Calculated properties

monoclinic Ga2O3, C_{O}-Al_{Ga} complex by HSE06 -> metastable transition level ε(1+/0) measured from the VBM 2.22 eV, metastable donor ionization energy (1+/0) 1.96 eV